Computed values

orthorhombic PtGeS (Pmn21) by DFT (r2SCAN) (remark: without LO-TO splitting) => highest optical phonon frequency at Γ 362 1/cm
tetragonal K2TeI4 (P4/mmm) by r²SCAN+rVV10 (remark: without LO-TO splitting) => highest optical phonon frequency at Γ 150 1/cm